V2RuSi [Ama2] by DFT (r2SCAN) → ε″ (interband, 0.5 eV) 52, ε″ (interband, 0.75 eV) 43, ε″ (interband, 1 eV) 45, ε″ (interband, 1.25 eV) 41, ε″ (interband, 1.5 eV) 39, ε″ (interband, 2 eV) 32
β′-AgZn [Pm3̄m] by DFT (r2SCAN) → density of states at the Fermi energy 0.23 per eV per atom